formula & symmetry & system & method & remark & result \\
\hline
TiVBi & I4/mmm & - & r2SCAN & The state that began with all its spins parallel has lost its moments, and lies 58 meV per spin above this order in r2SCAN+rVV10, which is far more than parallel spins do in the model. So its spins don't follow the model, and none of these values can be relied on & avg. spin mag. moment per V (own + induced) 2.97 μ_B \\
Cr1 S3 V1 & P2$_{1}$/m & - & HSE06 & - & calculated band gap E$_{g}$ 1.26 eV \\
ZrV & P4/nmm & - & r2SCAN with spin–orbit coupling & - & orbital contribution to the Zr magnetic moment with spins oriented along the c axis -0.005 μ_B \\
Ag2 In2 Se1 Te3 & C2 & - & GW (G0W0@r2SCAN) & - & calculated band gap E$_{g}$ 1.06 eV \\
P4 Pd1 Si4 & P1 & - & r2SCAN & - & √⟨u_a²⟩ of Pd at 298 K 0.082 angstrom; rms displacement u$_{rms}$ of Pd along [010] at T = 298 K 0.087 angstrom; rms displacement of Pd along c at 298 K 0.069 angstrom; √⟨u_a²⟩ of Si at 298 K 0.080 angstrom; rms displacement u$_{rms}$ of Si along [010] at T = 298 K 0.077 angstrom; rms displacement of Si along c at 298 K 0.078 angstrom \\
Au1 Ni1 Pt1 Zn3 Zr3 & P-6 & 197Au Mössbauer spectrum & r2SCAN & - & quadrupole splitting (QS) at the Au site 1.86 mm/s; electric field gradient (EFG) V$_{zz}$ at gold nuclei 17.6 ×10²¹ V/m²; (V$_{xx}$ − V$_{yy}$)/V$_{zz}$ at the Au site 0.00 \\
BaIrGa3 & P-1 & - & r2SCAN & - & magnitude of C$_{Q}$(Ir) 320 MHz; position of the highest-frequency peak in the iridium NQR spectrum 162 MHz \\
Co2 Mn1 Sc3 & P4/mmm & - & r2SCAN & - & total magnetic moment per atom 0.17 Bohr magnetons per atom \\
Hg1 O4 Zn3 & Pmn2$_{1}$ & holes & HSE06 with spin–orbit coupling & - & S (600 K, doping 1e+18 cm⁻³) 708 μV/K; S (600 K, doping 1e+19 cm⁻³) 510 μV/K; S (600 K, doping 1e+20 cm⁻³) 318 μV/K; S (600 K, doping 1e+21 cm⁻³) 154 μV/K \\
cristobalite-type germanium dioxide & P4$_{1}$2$_{1}$2 & arsenic on the germanium site, in the growth that favours it most & r2SCAN with HSE06 band edges & - & midgap formation energy 0.00 eV \\
H1 O6 Sr1 Te1 V1 & P2$_{1}$/c & at 300 K & r2SCAN & - & anharmonic phonon linewidth as a percentage of phonon frequency (weighted by heat capacity) 3.5 \\
Ni1 O12 P4 Zn1 & C2/c & at 600 K & r2SCAN+U & - & median mean free path (MFP) of heat-conducting phonons 7.0 nm; median velocity of the phonons responsible for heat conduction 3.0 km/s; median τ$_{ph}$ (heat carriers) 2.2 ps \\
Ba2Pt6ZnB & R-3m & - & r2SCAN & - & electric field gradient (EFG) V$_{zz}$ at platinum nuclei -21.5 ×10²¹ V/m²; (V$_{xx}$ − V$_{yy}$)/V$_{zz}$ at the Pt site 0.07 \\
Mn1 O4 Sb1 & Cmmm & - & r2SCAN & - & Néel temperature 80 K; T$_{MFA}$ 208 K \\
Hf2 Ir2 La1 & I4/mmm & - & r2SCAN & - & electric field gradient (EFG) V$_{zz}$ at hafnium nuclei 21.5 ×10²¹ V/m² \\
Ca1 Cu1 O4 Rh1 & C2/c & - & r2SCAN+U & - & Ca 3d partial density of states at the Fermi level per eV per Ca atom 0.005; Cu 3d partial density of states at the Fermi level per eV per Cu atom 0.005; Rh 4d partial density of states at the Fermi level per eV per Rh atom 0.21; O 2p partial density of states at the Fermi level per eV per O atom 0.038 \\
W3V on amorphous SiO2 & - & - & r2SCAN & a learned potential made the glass & work of separation with slabs frozen at the interface geometry 1.833 J m-2 \\
Co4 Ni15 W1 & P4/mmm & - & r2SCAN & - & mean Bader charge on tungsten atoms 0.86 e; mean Bader charge on cobalt atoms 0.25 e; mean Bader charge on nickel atoms -0.12 e \\
Ge1 O5 Sr3 & P4/ncc & strontium self-interstitial, in the growth that favours it most & r2SCAN with HSE06 band edges & further charges may be stable & E$_{form}$ at the VBM (q = +2) -0.76 eV \\
As4 Si1 Te7 & P-3m1 & - & r2SCAN with spin–orbit coupling & The undoped crystal's own electrons and holes change the coefficient by 10 μV/K or more up to 10¹⁹ per cm³ at 300 K, up to 10²⁰ at 600 K and up to 10²⁰ at 900 K, and the second set's often at heavier doping and lower temperature too. Those values, of which some even have their sign reversed, hang on the gap, and on giving electrons and holes the same relaxation time. r2SCAN usually makes a gap too narrow. HSE06 gives these bands a gap of 0.17 eV & S$_{a}$ (undoped, 300 K) 41 μV/K; S$_{a}$ (undoped, 600 K) -29 μV/K; S$_{a}$ (undoped, 900 K) -58 μV/K; intrinsic Seebeck coefficient along the c axis at 300 K 291 μV/K \\
Au4 Sn1 Y1 & P6/mmm & - & r2SCAN & - & electric field gradient (EFG) V$_{zz}$ at gold nuclei 17.9 ×10²¹ V/m²; (V$_{xx}$ − V$_{yy}$)/V$_{zz}$ at the Au site 0.00; magnitude of C$_{Q}$(Au) 237 MHz; position of the highest-frequency peak in the gold NQR spectrum 118 MHz \\
rhombohedral lanthanum aluminate & R-3c & strontium–strontium defect pair (Sr$_{\mathrm{La}}$–Sr$_{\mathrm{La}}$) & r2SCAN & the host may rearrange around Sr_La–Sr_La(+1) & trap level E$_{t}$ − E$_{v}$ (0/+1) 0.00 eV \\
PdSnSe3 & C2/m & holes & r2SCAN with spin–orbit coupling & The undoped crystal's own electrons and holes change the coefficient by 10 μV/K or more up to 10¹⁹ per cm³ at 900 K, and the second set's often at heavier doping and lower temperature too. Those values hang on the gap, and on giving electrons and holes the same relaxation time. r2SCAN usually makes a gap too narrow & maximum PF/τ at 900 K 18 ×10¹⁰ W/(m K² s) \\
Au2 Ba1 Ca1 & Amm2 & - & r2SCAN & - & (V$_{xx}$ − V$_{yy}$)/V$_{zz}$ at the Ba site 0.61 \\
Co6 In1 Y12 & Im-3 & - & r2SCAN & - & magnon energy bandwidth 371 meV \\
Ba4 In2 S5 Te2 & P4/mbm & - & r2SCAN+rVV10 and r2SCAN & - & electron polaron coupling constant α 3.59; stabilisation energy of the electron polaron 100 meV \\
TlAuBr6 & P-1 & - & r2SCAN+rVV10 & - & (V$_{xx}$ − V$_{yy}$)/V$_{zz}$ at the Tl site 0.20; electric field gradient (EFG) V$_{zz}$ at gold nuclei 6.50 ×10²¹ V/m²; (V$_{xx}$ − V$_{yy}$)/V$_{zz}$ at the Au site 0.06; magnitude of C$_{Q}$(Au) 86.0 MHz; position of the highest-frequency peak in the gold NQR spectrum 43.0 MHz \\
F-43m SiGe(110) on I-42d CuGaSe2(110) & - & - & HSE06 & not checked against measurements & barrier height for electrons going from CuGaSe$_{2}$ to SiGe 0.33 eV \\
F1 K5 O16 Pr4 Si4 & I-4 & - & r2SCAN & - & polaron effective mass m*$_{p}$ (electron) 1.7 m0 \\
amorphous Ge$_{35}$Sb$_{5}$Te$_{60}$ (at.%) & - & - & r2SCAN with HSE06's shift & a learned potential made the glass; this method failed a lab check: Tauc gap, between like materials & calculated band gap energy by the Tauc method 0.430 eV \\
LaIrAl2 & Cmcm & - & r2SCAN & - & electric field gradient (EFG) V$_{zz}$ at iridium nuclei 27.2 ×10²¹ V/m²; (V$_{xx}$ − V$_{yy}$)/V$_{zz}$ at the Ir site 0.22 \\
La$_{2}$Mo$_{3}$O$_{12}$ (lanthanum(III) molybdate) & P-42$_{1}$m & - & r2SCAN & - & polaron effective mass m*$_{p}$ (electron) 11 m0 \\